a 4-layer stack of BN in Ab Ba Ab Ba stacking (sites lettered from the bottom, anions in capitals) was studied in r2SCAN+rVV10 (remark: not checked against measurements), where its site-averaged electrostatic potential difference φ_2 − φ_1 (layers indexed bottom to top) equals 26.0 mV, its areal density of electrons transferred upward from layer 1 to layer 2 equals -0.17 ×10¹² cm⁻², its site-averaged electrostatic potential difference φ_3 − φ_2 (layers indexed bottom to top) equals 0.0 mV, its areal density of electrons transferred upward from layer 2 to layer 3 equals 0.00 ×10¹² cm⁻², its site-averaged electrostatic potential difference φ_4 − φ_3 (layers indexed bottom to top) equals -26.0 mV and its areal density of electrons transferred upward from layer 3 to layer 4 equals 0.17 ×10¹² cm⁻².